Q: What does RPBE give for W diffusion along the Σ17 (530)[001] symmetric tilt grain boundary in bcc Mo (remark: the same calculation in r2SCAN missed its lab check; may depend on the cell's width)?
A: The migration barrier of the W interstitial or interstitialcy (along [3-50]) is 1.60 eV.